{"formula": "RuKAs", "sg": "P4/nmm, no. 129", "case": "(001)-oriented surface", "xc": "r²SCAN+rVV10", "work function [eV]": 2.08}